formula  symmetry  theory  average ħω_LO [meV]
Zn7P10  Fdd2  r2SCAN meta-GGA  20
Mg2TaN3  C2/c  r2SCAN meta-GGA  75
Zr2FeNiSb2  R3m  r2SCAN meta-GGA  36
Cd2GeSiP4  I-4  r2SCAN meta-GGA  40